When KC3O3 (space group Fddd, #70) is calculated with HSE06+SOC, the undoped conductivity over relaxation time (900 K) is 0.00011 ×10¹⁸ per Ω m s. When Ca3BN3 (space group P4/mmm, #123) is calculated with HSE06+SOC, the undoped conductivity over relaxation time (a, 600 K) is 2e-05 ×10¹⁸ per Ω m s and the undoped conductivity over relaxation time (c, 600 K) is 1.6e-05 ×10¹⁸ per Ω m s. We ran HSE06+SOC on orthorhombic BaPbO3 and found that its undoped conductivity over relaxation time (a, 300 K) is 0.00032 ×10¹⁸ per Ω m s, its undoped conductivity over relaxation time (a, 600 K) is 0.091 ×10¹⁸ per Ω m s, its undoped conductivity over relaxation time (a, 900 K) is 0.74 ×10¹⁸ per Ω m s, its undoped conductivity over relaxation time (b, 300 K) is 0.00017 ×10¹⁸ per Ω m s, its undoped conductivity over relaxation time (b, 600 K) is 0.059 ×10¹⁸ per Ω m s and its undoped conductivity over relaxation time (b, 900 K) is 0.53 ×10¹⁸ per Ω m s. When La4YN5 (space group I4, #79) is calculated with HSE06+SOC, the undoped conductivity over relaxation time (600 K) is 0.00074 ×10¹⁸ per Ω m s and the undoped conductivity over relaxation time (900 K) is 0.030 ×10¹⁸ per Ω m s. When ZnSnO2 (space group C2/m) is calculated with r2SCAN+SOC, the undoped conductivity over relaxation time (900 K) is 9.4e-05 ×10¹⁸ per Ω m s. We ran HSE06+SOC on GeAs4Se7 (space group P-3m1, #164) and found that its undoped conductivity over relaxation time (c, 600 K) is 0.0032 ×10¹⁸ per Ω m s and its undoped conductivity over relaxation time (c, 900 K) is 0.047 ×10¹⁸ per Ω m s. We ran HSE06+SOC on Cu2HgGeTe2S2 (space group Fmm2, #42) and found that its undoped conductivity over relaxation time (300 K) is 0.00040 ×10¹⁸ per Ω m s, its undoped conductivity over relaxation time (600 K) is 0.062 ×10¹⁸ per Ω m s and its undoped conductivity over relaxation time (900 K) is 0.48 ×10¹⁸ per Ω m s. We ran HSE06+SOC on ThGa2 (space group P6/mmm, #191) and found that its undoped conductivity over relaxation time (300 K) is 140 ×10¹⁸ per Ω m s, its undoped conductivity over relaxation time (600 K) is 140 ×10¹⁸ per Ω m s and its undoped conductivity over relaxation time (900 K) is 140 ×10¹⁸ per Ω m s.